Simulation summary

Q: What does r²SCAN+rVV10 give for Br2 F2 Th1 (Cmcm)?
A: The shear modulus is 18.3 GPa and the Young's modulus is 47.2 GPa.

Q: What does r2SCAN meta-GGA give for Ti3InC2 (P63/mmc)?
A: The shear modulus is 122 GPa and the Young's modulus is 292 GPa.

Q: What does r²SCAN+rVV10 give for Al1 P1 S4 (P$\bar{4}$2c)?
A: The shear modulus is 11 GPa and the Young's modulus is 28 GPa.

Q: What does DFT (PBE) give for B6 Ni1 Sc2 (P4/mbm)?
A: The shear modulus is 137 GPa and the Young's modulus is 333 GPa.